Calculated properties

Calculations on Tl$_2$AgPu$_3$O$_{12}$ (space group R-3m, #166) with r2SCAN+U yield a calculated band gap of 0.99 eV.